formula & theory & activation barrier from the separately adsorbed reactants [eV] \\
\hline
CH$_{3}$CNCH$_{3}$ + O → CH$_{3}$NCCH$_{2}$ + OH reaction with all species adsorbed on Ru(10$\bar{1}$1) & RPBE//rev-vdW-DF2 & 1.34 \\